Simulation summary

Compound, Space group, Case, expt., Theory, Remark, Result
TiNb15, Pm-3m, +1.6% biaxial strain in the (110) plane, -, r2SCAN meta-GGA, -, ρ 8.286 g/cc; average nearest-neighbour interatomic distance 2.816 angstrom; smallest first-neighbour distance of titanium 2.851 angstrom; longest Ti bond length in the first coordination shell 2.900 angstrom; relative change in the (110) interplanar spacing -2.587 %
WHfO₄, P4/nbm, -, -, DFT (PBEsol), -, ρ 11.59 g/cc; average nearest-neighbour interatomic distance 2.130 angstrom; cell length a 5.008 angstrom; c-axis length 4.870 angstrom; mean bond length between the Hf site and its 4 nearest neighbours 2.167 angstrom
Pb₂Sc₂O₅, C2/m, -, -, r2SCAN meta-GGA, -, ρ 6.890 g/cc; average nearest-neighbour interatomic distance 2.101 angstrom; cell length a 11.69 angstrom; b-axis length 4.148 angstrom; c-axis length 5.995 angstrom; cell angle beta (conventional cell) 104.4 deg
GdNbSe4, C2/c, -, -, DFT (PBEsol), -, ρ 6.490 g/cc; average nearest-neighbour interatomic distance 2.577 angstrom; cell length a 7.960 angstrom; b-axis length 14.02 angstrom; c-axis length 6.360 angstrom; cell angle beta (conventional cell) 125.3 deg
Fe₂Pd₆Au, Fmmm, magnetic moments reversed on every other (100) plane, -, DFT (PBEsol), -, ρ 12.21 g/cc; average nearest-neighbour interatomic distance 2.643 angstrom
Ni₃PO₇, R3m, -, -, DFT (PBEsol), not the ground state; doubtful, ρ 4.607 g/cc; average nearest-neighbour interatomic distance 1.678 angstrom; cell length a 7.852 angstrom; c-axis length 6.461 angstrom; mean bond length between the Ni site and its 5 nearest neighbours 1.882 angstrom
L21 Co₂FeAl, -, biaxially strained by +1.6% in the (110) plane, -, DFT (PBEsol), -, ρ 7.332 g/cc; average nearest-neighbour interatomic distance 2.431 angstrom; smallest first-neighbour distance of aluminum 2.435 angstrom; longest Al bond length in the first coordination shell 2.472 angstrom; relative change in the (110) interplanar spacing -0.987 %
Cr₂MoTe₆, C2/m, -, -, r²SCAN+rVV10, doubtful, ρ 6.770 g/cc; average nearest-neighbour interatomic distance 2.690 angstrom; cell length a 17.18 angstrom; b-axis length 3.636 angstrom; c-axis length 8.050 angstrom; cell angle beta (conventional cell) 109.6 deg
Fe₄IrMnSi₂, P4̄m2, -, -, DFT (PBEsol), -, ρ 9.729 g/cc; average nearest-neighbour interatomic distance 2.412 angstrom; cell length a 3.982 angstrom; c-axis length 5.669 angstrom; mean bond length between the Mn site and its 8 nearest neighbours 2.403 angstrom
Rb₂PbS₂, Ibam, -, -, HSE06 hybrid DFT, -, ρ 3.988 g/cc; average nearest-neighbour interatomic distance 3.032 angstrom; cell length a 7.887 angstrom; b-axis length 13.10 angstrom; c-axis length 7.127 angstrom; mean bond length between the S site and its 2 nearest neighbours 2.858 angstrom
LuMoN₃, Ama2, -, -, r2SCAN meta-GGA, -, ρ 7.376 g/cc; average nearest-neighbour interatomic distance 1.930 angstrom; cell length a 3.680 angstrom; b-axis length 14.47 angstrom; c-axis length 5.291 angstrom; mean bond length between the Lu site and its 6 nearest neighbours 2.352 angstrom
SbAlPAs, I4₁md, -, -, r2SCAN meta-GGA, -, ρ 5.198 g/cc; average nearest-neighbour interatomic distance 2.619 angstrom; cell length a 5.473 angstrom; c-axis length 10.86 angstrom; mean bond length between the Sb site and its 5 nearest neighbours 2.740 angstrom
MoSi₂ (molybdenum disilicide), P4/mmm, -, "MoSi2 (tetragonal, I4/mmm): density = 6.24 g/cm³ (X-ray density)", DFT (PBEsol), -, ρ 5.400 g/cc; average nearest-neighbour interatomic distance 2.418 angstrom; cell length a 2.994 angstrom; c-axis length 5.217 angstrom; mean bond length between the Mo site and its 8 nearest neighbours 2.557 angstrom
VZn, P4/nmm, -, -, DFT (PBEsol), -, ρ 7.309 g/cc; average nearest-neighbour interatomic distance 2.533 angstrom; cell length a 2.533 angstrom; c-axis length 8.241 angstrom; mean bond length between the Zn site and its 12 nearest neighbours 2.655 angstrom
AgCuHgGeTe₄, P1, -, -, DFT (PBEsol), -, ρ 6.677 g/cc; average nearest-neighbour interatomic distance 2.606 angstrom; cell length a 7.506 angstrom; b-axis length 7.546 angstrom; c-axis length 13.94 angstrom
C4H8N10S8, P-1, -, -, r²SCAN+D3(BJ), -, ρ 1.857 g/cc; average nearest-neighbour interatomic distance 1.319 angstrom; cell length a 6.385 angstrom; b-axis length 7.795 angstrom; c-axis length 9.190 angstrom; S-site bond distance averaged over the first neighbor shell 1.673 angstrom